Simulation summary

Formula & Case & Functional & Remark & Bader effective charge of the Si being attacked [e] & q_Bader(leaving C) [e] & Bader charge on the O atom of the molecule [e] & Partial charge (Bader) on the transferred H [e] \\
\hline
amorphous SiOCN with 11% H (modelled as Si40O40N18C10H14) & reaction Si-C + CH3OH → Si-OCH3 + H-C of one molecule with one Si-C bond, at one 1.84 Å bond picked as typical, with the attacked Si bonded to 1 O and 3 C, and the leaving C to 2 H and 2 Si at angles of 105°, 109° and 114° to the bond, in the product & r²SCAN+rVV10 & the glass is a bond-switching model & 2.97 & -0.68 & -1.41 & 0.03 \\